DFT results

Calculations on CaIO6Y (P-31c, #163) with r²SCAN yield an O quadrupolar coupling magnitude of 8.68 MHz and a highest O NQR frequency of 2.59 MHz.

Calculations on double perovskite Ca2InNbO6 with r²SCAN yield an In quadrupolar coupling magnitude of 37.4 MHz, a highest In NQR frequency of 5.77 MHz, an electric field gradient Vzz at Nb of -1.65 ×10²¹ V/m², an asymmetry parameter of the electric field gradient at Nb of 0.94, a Nb quadrupolar coupling magnitude of 12.8 MHz and a highest Nb NQR frequency of 1.97 MHz.